{"compound": "amorphous Hf₄₁Si₁₁N₄₈ with one Hf atom replaced by P", "system": "unweighted average over sites", "method": "PBEsol on r2SCAN geometries", "remark": "not checked against measurements; a learned potential made the glass; other atoms move most in some hops; sites were chosen for an easy hop of the host's atom", "barrier to hop into a neighbouring Hf vacancy [eV]": 1.31}